Simulation summary

Calculations on PbS [Cmcm] (scheme: MBD-FI, parts: layers) with HSE06 without dispersion (on r²SCAN+rVV10's structures) yield an exfoliation energy in HSE06 without a dispersion term of 4.5 meV/Å².
With HSE06 without dispersion (on r²SCAN+rVV10's structures), we obtain for SiSe [Cmc21] (scheme: MBD, parts: layers) an exfoliation energy in HSE06 without a dispersion term of -1.6 meV/Å².